When the etch step Cl2(g) → Cl (held as an anion, near the surface but with no covalent bond to it) + Cl (on the site's own Si and its neighbour Si), with the surface's Si-Si (the named bond) parted (the first reaction of Cl2 near the Si-Si dimer bond of (*Ge)2(*SiCl)SiCl; Ge in place of two of the site's Si neighbours) on Si(100) 2×1 with both atoms of every dimer bearing one Cl (periodic surface cell, 1.18 nm² in area) is calculated with r2SCAN+rVV10 (remark: this method missed its lab check on barriers; another bond may react more easily), the barrier height measured from the adsorbed state is 0.63 eV, the TS energy relative to separated reactants is 0.46 eV, the transition-state energy relative to the final state, E_TS − E_FS is 0.69 eV and the overall barrier (largest rise from any state to a later one) is 0.63 eV.
We ran HSE06-D3(BJ)//r2SCAN+rVV10 on the etch step (*O)3Si(OH) + HF(g) + HF(g) → (*O)2SiF(OH) + *OH + HF(g) (HF breaking the Si-O back bond, with a second HF as the proton's relay) on silanol-terminated alpha-cristobalite SiO2 (101) surface, 4.9 OH nm⁻², all single silanols (periodic surface cell, 1.63 nm² in area) (remark: r2SCAN+rVV10 missed its lab check on barriers) and found that its barrier height measured from the adsorbed state is 1.54 eV, its TS energy relative to separated reactants is 0.26 eV and its energy barrier of the back reaction from the adsorbed products is 0.75 eV.